Computed values

amorphous HfSiO4, reaction Si-O + HBr → Si-Br + H-O of one molecule with one Si-O bond, at one 1.62 Å bond picked as typical, with the attacked Si bonded to 4 O, and the leaving O to 2 Si at an angle of 138° to the bond, with the molecule beside it, before it reacts by r²SCAN+rVV10 (remark: a learned potential made the glass) => distance between the attacked Si and the leaving O 1.62 angstrom, r(Si_attacked–Br_molecule) 3.98 angstrom, internuclear distance r from the transferred H to the Br of the attacking molecule 1.42 angstrom, d(O_leaving–H_transferred) 2.69 angstrom